First-principles data

| formula | space group | system | functional | result |
|---|---|---|---|---|
| VAg3 | Pm-3m | uniaxial strain ε = +1% along [111] | PW91 | DOS near E_F (about ±0.2 eV) 0.708 states/eV per atom; mean Fermi speed 3.343 10⁵ m/s; spin polarization around the Fermi energy 33.24 %; highest spin moment of any atom 2.624 μ_B |
| Fe2S3 | R-3c | uniaxial strain ε = +1.5% along [0001] | DFT-PBE | computed band gap 0.00 eV |